First-principles data

crystal, space group, expt., method, result
Fe4CoO8, #160, -, r2SCAN+U, ΔEf -1.42 eV per atom
CoSO4, #62, "ordered moment = 3.2 μB (β, powder, for Co, non-collinear antiferromagnetic state, low temperature, neutron diffraction)", r2SCAN+U, site magnetic moment (max.) 2.61 μ_B; spontaneous magnetization 0.00 T; magnetic energy difference ΔE = E_other − EFM (lowest-energy other order) -6 meV per magnetic atom